Computed values

Y2C2HBr (Cm) was studied in anisotropic Eliashberg theory in r²SCAN, where its Tc (anisotropic Eliashberg, r2SCAN) equals 10.4 K. BeZrB (Pmma, orthorhombic) was studied in anisotropic Eliashberg theory in r²SCAN, where its Tc (anisotropic Eliashberg, r2SCAN) equals 0.0 K. Within anisotropic Eliashberg theory in r²SCAN, CaSiH (R-3m, rhombohedral) is found to have a Tc (anisotropic Eliashberg, r2SCAN) of 0.2 K. Within anisotropic Eliashberg theory in r²SCAN, Al2DyLa5 (P2_1/m, monoclinic) is found to have a Tc (anisotropic Eliashberg, r2SCAN) of 4.4 K. TiAl3-type TlPd3 was studied in anisotropic Eliashberg theory in r²SCAN, where its Tc (anisotropic Eliashberg, r2SCAN) equals 0.0 K. Pd2AgH2 (I4/mmm) was studied in anisotropic Eliashberg theory in r²SCAN, where its Tc (anisotropic Eliashberg, r2SCAN) equals 0.0 K. PdLi2Si2 (I4_1/amd, tetragonal) was studied in anisotropic Eliashberg theory in r²SCAN, where its Tc (anisotropic Eliashberg, r2SCAN) equals 1.0 K. Within anisotropic Eliashberg theory in r²SCAN, Li3B2 (R-3m, rhombohedral) is found to have a Tc (anisotropic Eliashberg, r2SCAN) of 27.1 K.